Computed values

According to rev-vdW-DF2, HfCp2Me2 adsorbed on Mo(110), with half a layer of O in threefold hollows (2×1) (molecular adsorption, coverage 0.89 nm⁻²) (remark: at best metastable, as a reacted form is lower in r2SCAN+rVV10) has a shortest adsorbate–surface C–Mo distance of 2.34 Å.